Crystal; System; Method; Remark; ε_∞ perpendicular to c; Optical dielectric constant along the c-axis
wurtzite AlN with Lu on 8.33% of the cation sites; (0001) film at -1% biaxial strain, one quasi-random Al44Lu4N48 cell; r²SCAN; the same calculation in r2SCAN+rVV10 missed its lab check; 4.38; 4.58
Ca-Zr co-doped wurtzite AlN with 12.5% Ca and 12.5% Zr on the cation sites; fully relaxed, single Al₃₆Ca₆Zr₆N₄₈ SQS; LDA; the same calculation in r2SCAN+rVV10 missed its lab check; 5.30; 5.56
wurtzite GaN with Gd on 8.33% of the cation sites; (0001) film at +1% biaxial strain, one quasi-random Ga44Gd4N48 cell; LDA; the same calculation in r2SCAN+rVV10 missed its lab check; 6.05; 6.14
Ca-Si co-doped wurtzite GaN with 4.17% Ca and 4.17% Si on the cation sites; fully relaxed, single Ga₄₄Ca₂Si₂N₄₈ SQS; HSE; the same calculation in r2SCAN+rVV10 missed its lab check; 5.07; 5.19